DFT results

We ran r2SCAN meta-GGA on CuInO3 (R3m) and found that its Fermi-level density of states is 0.34 per eV per atom.
When Sn$_{6}$As$_{2}$Te$_{3}$Se (C2/m, #12) is calculated with r2SCAN+rVV10, the width of the hyperbolic frequency range is 0.00 eV and the average interband contribution to Im(ε) in the 800–2500 nm range is 25.
When RaAlBO$_{3}$F$_{2}$ (P-62c, #190) is calculated with r2SCAN shifted to the HSE06 gap, the refractive index at 589 nm (E ⊥ c) is 1.65 and the refractive index along the c axis at 589 nm is 1.61.
When Pu$_{3}$UBa$_{4}$O$_{12}$ (P-1, #2) is calculated with r2SCAN+U, the number of electrons in occupied 5p states per Ba atom is 5.9, the VBM-referenced center of mass of the occupied Ba 5p partial DOS is -13.43 eV, the number of electrons in occupied 6d states per U atom is 1.6, the VBM-referenced center of mass of the occupied U 6d partial DOS is -5.13 eV, the number of electrons in occupied 5f states per U atom is 2.6 and the VBM-referenced center of mass of the occupied U 5f partial DOS is -2.80 eV.
We ran r2SCAN shifted to the HSE06 gap on Bi2(SO4)3 (C2/c) and found that its principal refractive index at 589 nm (axis inclined 50° to c) is 1.69, its RI at 589 nm (along b) is 1.71 and its real part of the refractive index at 589 nm with the electric field 14° off the a axis is 1.71.
We ran r2SCAN meta-GGA on Zn$_{3}$Pt$_{2}$IrZr$_{3}$ (P-62m, #189) and found that its calculated band-gap energy (incl. SOC) is 0.00 eV.
We ran HSE06 hybrid DFT on MnCaSiO$_{4}$ (Cmcm, #63) and found that its largest unsigned sphere-projected magnetic moment among manganese sites is 4.09 μB.
We ran r2SCAN meta-GGA on GaFeNi$_{2}$ (P4/mmm, #123) and found that its unscreened free-carrier plasma energy ħω_p is 5.34 eV, its position of the lowest plasmon resonance is 17.44 eV, its plasmonic quality factor −ε$_{1}$/ε$_{2}$ at 633 nm is 0.09, its percentage of solar radiation absorbed by an opaque slab is 38 %, its fraction of daylight transmitted by a 10-nm-thick film is 19 % and its width of the hyperbolic frequency range is 0.00 eV.
We ran r2SCAN meta-GGA on Ni3Cu2Al2 (C2/m) and found that its orbital-resolved DOS at E$_{F}$ for Ni 3d (eV⁻¹ per Ni atom) is 0.68, its orbital-resolved DOS at E$_{F}$ for Cu 3d (eV⁻¹ per Cu atom) is 0.093 and its orbital-resolved DOS at E$_{F}$ for Al 3p (eV⁻¹ per Al atom) is 0.28.
When GaCu$_{4}$Ca (Cmmm, #65) is calculated with r2SCAN meta-GGA, the Bader volume averaged over Ca sites is 13.2 Å³, the Bader volume averaged over Cu sites is 15.3 Å³ and the Bader volume averaged over Ga sites is 17.3 Å³.
When La3Ga2Sn3 (Cmcm) is calculated with r2SCAN meta-GGA, the Ga–Sn nearest-neighbor distance is 2.89 angstrom, the nearest-neighbour Sn–Sn distance is 2.94 angstrom, the La–Ga nearest-neighbor distance is 3.10 angstrom and the La–Sn nearest-neighbor distance is 3.26 angstrom.
We ran r2SCAN+rVV10 on HgRb$_{2}$Cl$_{4}$ (P2$_{1}$/m, #11) and found that its calculated band-gap energy is 3.2 eV.
When SnIrRuMn (F-43m, #216) is calculated with r2SCAN meta-GGA, the number of electrons in occupied 3d states per Mn atom is 5.5, the manganese 3d band centre (filled states only, Fermi level at zero) is -3.05 eV, the number of electrons in occupied 4d states per Ru atom is 7.6, the ruthenium 4d band centre (filled states only, Fermi level at zero) is -2.40 eV, the number of electrons in occupied 5d states per Ir atom is 8.2 and the iridium 5d band centre (filled states only, Fermi level at zero) is -3.22 eV.
When RhCoSrO$_{6}$ (P1, #1) is calculated with r2SCAN+U, the bulk modulus is 108 GPa.
When Zn$_{5}$IrZr$_{6}$ (Cmmm, #65) is calculated with r2SCAN meta-GGA, the plasma energy is 2.40 eV, the square root of the mean-square Fermi velocity is 2.94 ×10⁵ m/s, the ρλ is 27.2 ×10⁻¹⁶ Ω m², the minimum plasma frequency is 2.14 eV, the highest plasma frequency ω$_{p}$ in any direction is 2.60 eV and the product of bulk resistivity and mean free path (ρ$_{0λ}$) along the optimal axis is 24.1 ×10⁻¹⁶ Ω m².
When AlAu$_{3}$La$_{2}$ (Fmmm, #69) is calculated with r2SCAN meta-GGA, the average interband contribution to Im(ε) in the 800–2500 nm range is 40.